formula, space group, functional, magnetic moment [μ_B/atom]
Li2V3O7, Fmmm, PBE+U, 0.25
WMoZn12, R-3m, GGA-PBEsol, 0.00